{"compound": "Cu2HgSbS4", "space_group": "I-42m", "method": "r2SCAN", "reflectance at 589 nm [%]": 33.01, "refractive index at 589 nm": 3.253, "extinction coefficient at 589 nm": 1.155, "refractive index at 193 nm": 2.107, "extinction coefficient at 193 nm": 1.802}
{"compound": "NiAs-type IrSn", "space_group": "P63/mmc", "method": "SOGGA", "reflectance at 589 nm [%]": 59.25, "refractive index at 589 nm": 2.123, "extinction coefficient at 589 nm": 3.330, "refractive index at 193 nm": 1.544, "extinction coefficient at 193 nm": 2.441}